compound; system; theory; remark; O K-edge XANES onset energy at σ = 0.25 Mb [eV]; intensity-weighted mean energy of the O K-edge absorption (528–548 eV) [eV]; energy position of peak 1 of 2 in the O K-edge X-ray absorption near-edge structure [eV]; O K-edge NEXAFS peak energy (2nd peak out of 2) [eV]
amorphous InGaZnO4 cooled from the melt at 3 K/ps; "O atom (of a hydroxyl; neighbours In at 2.19 Å (which has 6 O), In at 2.21 Å (6 O), In at 2.26 Å (6 O); H at 1.021 Å; 1.02 Å from the defect) at interstitial H (charge +1; as a hydroxyl; nearest metals Ga at 2.5 Å, Ga at 2.6 Å, In at 2.6 Å, In at 2.7 Å and In at 2.7 Å), broadened by 1 eV, energy scale aligned to the experimental peak of ZnO"; LAK with a full core hole on r²SCAN geometries; "such values missed their lab check; a learned potential made the glass"; 532.86; 539.67; 534.6; 540.0